DFT results

r2SCAN-D4//ωB97X-D3(BJ) run on the gas-phase ligand exchange Rh(CH3)3F3 + Al(CH3)3 → Rh(CH3)4F2 + Al(CH3)2F (remark: not checked against measurements; a species has a lower, rearranged form) finished: ΔrH(298 K) = -152.1 kJ mol⁻¹
ωB97M-V//ωB97X-D3(BJ) run on the gas-phase protolysis ScCp2Cl + HCOOH → Sc(HCOO)Cp2 + HCl (remark: this method missed its lab check on transition metals' reaction enthalpies) finished: ΔrH(298 K) = -31.7 kJ mol⁻¹, Gibbs free energy of reaction at 100 °C and 1 bar = -15.9 kJ mol⁻¹, Gibbs free energy of reaction at 200 °C and 1 bar = -12.0 kJ mol⁻¹, Gibbs free energy of reaction at 300 °C and 1 bar = -8.3 kJ mol⁻¹, Gibbs free energy of reaction at 400 °C and 1 bar = -4.8 kJ mol⁻¹
ωB97M-V//ωB97X-D3(BJ) run on gas-phase protolysis Pt(MeCp)(CH3)3 + (CH3)3CNH2 → Pt((CH3)3CNH)(MeCp)(CH3)2 + CH4 (remark: this method missed its lab check on transition metals' reaction enthalpies) finished: ΔrH(298 K) = 27.4 kJ mol⁻¹, Gibbs free energy of reaction at 100 °C and 1 bar = 49.6 kJ mol⁻¹, Gibbs free energy of reaction at 200 °C and 1 bar = 55.2 kJ mol⁻¹, Gibbs free energy of reaction at 300 °C and 1 bar = 60.7 kJ mol⁻¹, Gibbs free energy of reaction at 400 °C and 1 bar = 66.2 kJ mol⁻¹
r2SCAN-D4//ωB97X-D3(BJ) run on ligand-exchange reaction RhCl3 + Al(N(CH3)2)3 → Rh(N(CH3)2)Cl2 + Al(N(CH3)2)2Cl in the gas phase (remark: not checked against measurements; a ground state's spin is unsure) finished: ΔrH(298 K) = -146.1 kJ mol⁻¹
r2SCAN-D4//ωB97X-D3(BJ) run on ligand redistribution Al(CH3)2Cl(g) + TiCl4(g) → Al(CH3)Cl2(g) + Ti(CH3)Cl3(g) (remark: not checked against measurements) finished: ΔrH(298 K) = 6.4 kJ mol⁻¹
PBE0-D3(BJ)//ωB97X-D3(BJ) run on ligand redistribution TaH2(CH3O)3(g) + AlH3(g) → TaH3(CH3O)2(g) + AlH2(CH3O)(g) (remark: not checked against measurements) finished: ΔrH(298 K) = 7.9 kJ mol⁻¹
PW6B95-D3(BJ)//ωB97X-D3(BJ) run on the gas-phase abstraction Ru(dmbd)(CO)3 + Br → Ru(CH3C(CH2)C(CH2)CH2)(CO)3 + HBr, dmbd: 2,3-dimethylbutadiene (remark: the same calculation in ωB97M-V missed its lab check on transition metals' reaction enthalpies) finished: ΔrH(298 K) = 20.8 kJ mol⁻¹
r2SCAN-D4//ωB97X-D3(BJ) run on the gas-phase ligand exchange VOCl3 + SiH2Cl2 → VH(O)Cl2 + SiHCl3 (remark: not checked against measurements) finished: ΔrH(298 K) = 54.4 kJ mol⁻¹
r2SCAN-D4//ωB97X-D3(BJ) run on ligand redistribution BBr3(g) + SiCl4(g) → BBr2Cl(g) + SiBrCl3(g) (remark: not checked against measurements) finished: ΔrH(298 K) = -3.6 kJ mol⁻¹
PW6B95-D3(BJ)//ωB97X-D3(BJ) run on the gas-phase ligand exchange Ni(tmeda)Cl2 + Al(CH3)3 → Ni(tmeda)(CH3)Cl + Al(CH3)2Cl, tmeda: tetramethylethylenediamine (remark: not checked against measurements; a ground state's spin is unsure) finished: ΔrH(298 K) = 26.5 kJ mol⁻¹
PBE0-D3(BJ)//ωB97X-D3(BJ) run on protonolysis channel of the gas-phase NbBr5 + (CH3)2NNH2 reaction leading to Nb(CH3N(CH3)NH)Br4 + HBr (remark: the same calculation in ωB97M-V missed its lab check on transition metals' reaction enthalpies) finished: ΔrH(298 K) = -35.1 kJ mol⁻¹
PBE0-D3(BJ)//ωB97X-D3(BJ) run on the gas-phase protolysis GeHI3 + HI → GeI4 + H2 finished: ΔrH(298 K) = -64.7 kJ mol⁻¹